| formula | space group | method | formation energy [eV per atom] |
|---|---|---|---|
| Fe6Co | R-3m | r2SCAN+rVV10 | -0.1 |
| Mg2SnO4 | Pbam | HSE06 | -2.3 |